Calculated properties

compound, symmetry, system, method, remark, electron effective mass [m_e]
Bi1 Li1 O6 Sn1 Ti1, No. 146, under uniaxial strain of +1.5% in the [11-20] direction, r2SCAN, doubtful, 2.15
Na2 O1, No. 225, under +3% shear between [001] and [110], PBEsol, -, 0.32